First-principles data

Within ωB97X-D3(BJ), gaseous Sc(OEt)3 (name: triethoxoscandium) is found to have a Hirshfeld partial charge on scandium of 0.81 e and a Hirshfeld partial charge on each ethoxide ligand of -0.27 e.